Calculated properties

* vacuum-separated HfO<sub>2</sub> (001) slab containing 6 cation planes and constructed from the non-centrosymmetric orthorhombic structure (space group Pca2_1), polar axis along c, 1×2 cell of 52 Å² with 2 Sc on Hf sites in the middle layers, 1 O vacancy, and 2 each of OH⁻ added on the positive face and H⁺ on the negative face: r2SCAN on r2SCAN+rVV10 geometries (remark: not checked against measurements) solution energy (taking up bixbyite Sc2O3 and giving off monoclinic HfO2) 0.036 eV per Sc